Computed values

Q: What does PET-OMat-S (machine-learned potential) give for Hf₅Fe₄Ga (P4/mmm, No. 123)?
A: The ΔHf is -0.33 eV atom⁻¹.

Q: What does mBEEF give for Sn₄Cd₅PbSe₂Te₈ (Amm2, No. 38) (remark: doubtful: it includes the strain energy of another functional's geometry)?
A: The ΔHf is -0.30 eV atom⁻¹.